First-principles data

Q: What does DFT-PBEsol give for interstitial O at the asymmetric 35.4° grain boundary (1 -4 1)/(-11 -4 5) (Σ27) in bcc Mo (site ranked 74 of 87 from the most stable by a learned potential, 0.79 solute atoms per nm²) (remark: not checked against measurements)?
A: The segregation energy relative to the most stable bulk Mo site (negative = bound) is -0.37 eV.